Compound  Symmetry  System  Functional  Remark  Substitution energy [eV]
Mg2Cd3HgTe6  P-4m2  bismuth substitutional on magnesium, 1 in 8  r2SCAN+rVV10  doubtful  3.2
BaSi2  P4332  Cs substituting for Ba, 1 in 16  rev-vdW-DF2  doubtful: it includes the strain energy of another functional's geometry  1.9
Ag2HgSiS2Se2  C2  antimony substitutional on selenium, 1 in 8  PBEsol  -  1.3
VNb2TaO8  P2/m  iron substitutional on niobium, 1 in 4  r2SCAN+rVV10  doubtful: it includes the strain energy of another functional's geometry  2.0